r²SCAN run on ZrNb2Ge [Cmcm] finished: bulk modulus = 157 GPa
r²SCAN run on Cm2S3 [Pnma] finished: total magnetization = 0.00 μB per formula unit
HSE run on CsFe2P5O16 [Pc] finished: calculated E_g = 4.15 eV
r²SCAN run on LaCuO3 [P4/mbm] finished: hull distance = 14 meV/atom, crystal binding energy relative to isolated atoms = 5.52 eV per atom, theoretical density = 7.29 g/cm3